DFT results

an adlayer of atomic Ru on Ru(10-15), 1.35 nm² cell
functional: RPBE//rev-vdW-DF2
remark: not checked against measurements; lies above a mixture of thinner and denser layers in rev-vdW-DF2
E$_{f}$ per adsorbate at 3.0 nm⁻² (average, referenced to bulk Ru): 0.05 eV
E$_{f}$ per adsorbate at 11.8 nm⁻² (average, referenced to bulk Ru): 0.04 eV
E$_{f}$ per adsorbate at 14.8 nm⁻² (average, referenced to bulk Ru): 0.06 eV